First-principles data

compound; case; functional; remark; result
aqueous Si-Ge scission with OH⁻ as the etching species (SiF3-GeH3 cluster for SiGe); 3 additional explicit water molecules, 1 M etchant, associative mechanism; LC-ωPBE-D3(BJ)/SMD//B3LYP-D4; "this method missed its lab check; ωB97M-V's barriers for Ge and SiGe are far above those from measured etch rates"; "Gibbs energy barrier at 25 °C (largest rise from the reactants or any minimum reached first) 75.0 kJ/mol; log10 of the Eyring rate per bond in s⁻¹ (25 °C, 1 mol/L of etchant) -0.4"
Si(CH3)3-OCH2CH3(aq) hydrolysis via Si–O scission; direct mechanism in pure water, no adduct, 3 extra explicit H2O; r²SCAN-D4/SMD//B3LYP-D4; this method missed its lab check; "Gibbs energy barrier at 25 °C (largest rise from the reactants or any minimum reached first) 133.3 kJ/mol; log10 of the Eyring rate per bond in s⁻¹ (25 °C, in pure water) -10.6"
aqueous cleavage of the Si-C bond of Si(OH)3-C≡CH (a cluster model of a low-k film, as made or after a plasma) by HF2⁻; extra explicit waters: 3, etchant: 1 M, mechanism: associative, path: alternative to the lowest found; ωB97M-V/C-PCM//B3LYP-D4; this method missed its lab check; Gibbs energy barrier at 25 °C (largest rise from the reactants or any minimum reached first) 63.3 kJ/mol
reaction of HF with GeF3–OSiH3 (model compound for oxidized SiGe) that cleaves the Ge–O linkage in aqueous solution; extra explicit waters: 3, etchant: 1 M, mechanism: associative, path: alternative to the lowest found; LC-ωPBE-D3(BJ)/SMD//B3LYP-D4; "this method missed its lab check; rough, as a constrained structure stands in for a saddle"; Gibbs energy barrier at 25 °C (largest rise from the reactants or any minimum reached first) 41.5 kJ/mol
acid hydrolysis of the Si–O bond in the low-k organosilicate cluster model Si(CH3)3-OSiH3 by aqueous H3O⁺; extra explicit waters: 3, etchant: 1 M, mechanism: associative, path: alternative to the lowest found; DLPNO-CCSD(T)/CBS//B3LYP-D4 plus ωB97M-V/SMD solvation; "this method missed its lab check; probably too high, as the hydronium must stay beside the bond"; Gibbs energy barrier at 25 °C (largest rise from the reactants or any minimum reached first) 105.9 kJ/mol
the aqueous cleavage of the Si-O bond of Si(OSiH3)3-OH (a cluster model of SiO2) by F⁻ with NH4⁺; 3 further explicit waters, etchant at 1 mol/L, its parts already together, an alternative to the lowest path found, associative path; r²SCAN-D4/SMD//B3LYP-D4; this method missed its lab check; Gibbs energy barrier at 25 °C (largest rise from the reactants or any minimum reached first) 73.1 kJ/mol
reaction Si(SiH3)2(OH)-SiH3 + HCl (Si-Si cleavage, aqueous, Si cluster model); adduct-free direct pathway, 1 M etchant as a preformed complex, 3 added explicit waters; PBE0-D3(BJ)/SMD//B3LYP-D4; this method missed its lab check; "Gibbs energy barrier at 25 °C (largest rise from the reactants or any minimum reached first) 122.1 kJ/mol; log10 of the Eyring rate per bond in s⁻¹ (25 °C, 1 mol/L of preassociated etchant) -8.6"
aqueous cleavage of the Si-O bond of Si(OSi(OH)3)F2-OSi(OH)3 (a cluster model of SiO2) by water; competing associative path, not the lowest found, 3 extra explicit waters, pure water; r²SCAN-D4/SMD//B3LYP-D4; this method missed its lab check; Gibbs energy barrier at 25 °C (largest rise from the reactants or any minimum reached first) 39.9 kJ/mol
the aqueous cleavage of the Si-N bond of Si(NH2)3-N(SiH3)2 (a cluster model of silicon nitride) by HF with acetic acid; 3 further explicit waters, etchant at 1 mol/L, its parts already together, an alternative to the lowest path found, associative path; r²SCAN-D4/SMD//B3LYP-D4; "this method missed its lab check; ωB97M-V's Si-N barriers are far below those from measured etch rates"; Gibbs energy barrier at 25 °C (largest rise from the reactants or any minimum reached first) 83.2 kJ/mol
aqueous cleavage of the Si-H bond of Si(SiH3)(PH2)(OH)-H (a cluster model of silicon with phosphorus) by F⁻; 3 additional explicit water molecules, 1 M etchant, associative mechanism; PBE0-D3(BJ)/SMD//B3LYP-D4; "this method missed its lab check; rough, as its top isn't a saddle"; "Gibbs energy barrier at 25 °C (largest rise from the reactants or any minimum reached first) 81.7 kJ/mol; log10 of the Eyring rate per bond in s⁻¹ (25 °C, 1 mol/L of etchant) -1.5"
Ge–H bond rupture in aqueous medium with F⁻ as the etching species (SiGe represented by the cluster Ge(GeH3)2(SiH3)–H); microsolvated by 3 additional H2O, c(etchant) = 1 mol/L, direct path without an adduct; PBE0-D3(BJ)/SMD//B3LYP-D4; "this method missed its lab check; ωB97M-V's barriers for Ge and SiGe are far above those from measured etch rates"; "Gibbs energy barrier at 25 °C (largest rise from the reactants or any minimum reached first) 168.0 kJ/mol; log10 of the Eyring rate per bond in s⁻¹ (25 °C, 1 mol/L of etchant) -16.6"
the aqueous oxidation of the Si-Si bond of SiH3-SiH3 (a cluster model of silicon) by H2O2; 3 further explicit waters, etchant at 1 mol/L, multistep oxidation; ωB97M-V/C-PCM//B3LYP-D4; this method missed its lab check; "Gibbs energy barrier at 25 °C (largest rise from the reactants or any minimum reached first) 144.6 kJ/mol; log10 of the Eyring rate per bond in s⁻¹ (25 °C, 1 mol/L of etchant) -12.5"
hydrolysis of the Ge–Si bond in the SiGe cluster model Ge(SiH3)F2-SiH3 by H2O in aqueous solution; competing associative path, not the lowest found, 3 extra explicit waters, pure water; ωB97M-V/SMD//B3LYP-D4; "this method missed its lab check; ωB97M-V's barriers for Ge and SiGe are far above those from measured etch rates"; Gibbs energy barrier at 25 °C (largest rise from the reactants or any minimum reached first) 161.5 kJ/mol
the aqueous cleavage of the Ga-P bond of Ga(OH)2(H2O)-PH2 (a cluster model of GaP) by HF; 2 further explicit waters, etchant at 1 mol/L, a path on which the metal first binds the new group; PBE0-D3(BJ)/SMD//B3LYP-D4; "this method missed its lab check; the metal has fewer neighbors than in many solids, so may react far more easily than its film; the metal may hold too few waters; ωB97M-V's barriers on metals are below measured ones"; "Gibbs energy barrier at 25 °C (largest rise from the reactants or any minimum reached first) 57.0 kJ/mol; log10 of the Eyring rate per bond in s⁻¹ (25 °C, 1 mol/L of etchant) 2.8"
aqueous cleavage of the Ge-O bond of Ge(OH)3-OH by H2O2 (keeping its O-O bond); 3 additional explicit water molecules, 1 M etchant, associative mechanism; PBE0-D3(BJ)/SMD//B3LYP-D4; this method missed its lab check; "Gibbs energy barrier at 25 °C (largest rise from the reactants or any minimum reached first) 62.6 kJ/mol; log10 of the Eyring rate per bond in s⁻¹ (25 °C, 1 mol/L of etchant) 1.8"
aqueous oxidation of the Si-C bond of Si(OH)3-CH2SiH3 (a cluster model of SiC or SiCO) by H2O2 with F⁻; nonconcerted oxidation, 3 additional explicit H₂O, 1 M preformed etchant complex; r²SCAN-D4/SMD//B3LYP-D4; this method missed its lab check; "Gibbs energy barrier at 25 °C (largest rise from the reactants or any minimum reached first) 106.5 kJ/mol; log10 of the Eyring rate per bond in s⁻¹ (25 °C, 1 mol/L of preassociated etchant) -5.9"
the aqueous cleavage of the Si-O bond of Si(C2H5)(OH)2-OSiH3 (a cluster model of a low-k film or a silane's monolayer) by OH⁻; 3 further explicit waters, etchant at 1 mol/L, associative path; PBE0-D3(BJ)/SMD//B3LYP-D4; this method missed its lab check; "Gibbs energy barrier at 25 °C (largest rise from the reactants or any minimum reached first) 73.4 kJ/mol; log10 of the Eyring rate per bond in s⁻¹ (25 °C, 1 mol/L of etchant) -0.1"
aqueous cleavage of the Sn-O bond of Sn(OH)3-OSn(OH)2CH3 (a cluster model of a tin-oxo resist) by HF2⁻; 3 further explicit waters, etchant at 1 mol/L, a second alternative to the lowest path found, a path on which the metal first binds the new group; ωB97M-V/C-PCM//B3LYP-D4; "this method missed its lab check; the metal has fewer neighbors than in many solids, so may react far more easily than its film; the metal may hold too few waters; ωB97M-V's barriers on metals are below measured ones; forms with a further bridge, which can be much lower, were left out"; Gibbs energy barrier at 25 °C (largest rise from the reactants or any minimum reached first) 60.3 kJ/mol
aqueous cleavage of the Si-O bond of SiH-O at a corner of the cage Si4O6, whose other corners bear H (a cluster model of hydrogen silsesquioxane) by OH⁻; 3 additional explicit water molecules, 1 M etchant, associative mechanism; PBE0-D3(BJ)/SMD//B3LYP-D4; "this method missed its lab check; rough, as its top isn't a saddle"; "Gibbs energy barrier at 25 °C (largest rise from the reactants or any minimum reached first) 44.9 kJ/mol; log10 of the Eyring rate per bond in s⁻¹ (25 °C, 1 mol/L of etchant) 4.9"
the aqueous cleavage of the Si-Si bond of SiH-Si under the dimer of a nine-atom cage cut from Si(100) and capped with H (a cluster model of silicon) by HF; 3 further explicit waters, etchant at 1 mol/L, an alternative to the lowest path found, direct path with no adduct; ωB97M-V/SMD//B3LYP-D4; this method missed its lab check; Gibbs energy barrier at 25 °C (largest rise from the reactants or any minimum reached first) 118.9 kJ/mol
aqueous cleavage of the Si-O bond of Si(CH3)(OCH3)(CH2OC(O)(C(CH3)(=CH2)))-OCH3 by acid hydrolysis with H3O⁺; 3 additional explicit water molecules, 1 M etchant, associative mechanism; PBE0-D3(BJ)/SMD//B3LYP-D4; "this method missed its lab check; probably too high, as the hydronium must stay beside the bond"; "Gibbs energy barrier at 25 °C (largest rise from the reactants or any minimum reached first) 66.7 kJ/mol; log10 of the Eyring rate per bond in s⁻¹ (25 °C, 1 mol/L of etchant) 1.1"
neutral hydrolysis of the Si–C bond of the SiC or SiCO model cluster Si(OH)3-CH2SiH3 in water; 2 further explicit waters, in pure water, a second alternative to the lowest path found, dissociative path; DLPNO-CCSD(T)/CBS//B3LYP-D4 plus ωB97M-V/SMD solvation; this method missed its lab check; Gibbs energy barrier at 25 °C (largest rise from the reactants or any minimum reached first) 222.2 kJ/mol
breaking of the silicon-silicon bond in SiH2F-SiH3 (a molecular model of silicon) by the HF2⁻ ion in water; extra explicit waters: 3, etchant: 1 M, mechanism: associative, path: alternative to the lowest found; LC-ωPBE-D3(BJ)/SMD//B3LYP-D4; "this method missed its lab check; rough, as a constrained structure stands in for a saddle"; Gibbs energy barrier at 25 °C (largest rise from the reactants or any minimum reached first) 88.1 kJ/mol
the aqueous oxidation of the Si-Si bond of SiH(SiH3)F-SiH3 (a cluster model of silicon) by peracetic acid; 3 further explicit waters, etchant at 1 mol/L, multistep oxidation; ωB97M-V/SMD//B3LYP-D4; this method missed its lab check; "Gibbs energy barrier at 25 °C (largest rise from the reactants or any minimum reached first) 76.3 kJ/mol; log10 of the Eyring rate per bond in s⁻¹ (25 °C, 1 mol/L of etchant) -0.6; log10 of the second-order Eyring rate constant per bond in L mol⁻¹ s⁻¹ (25 °C, dilute limit) -0.6"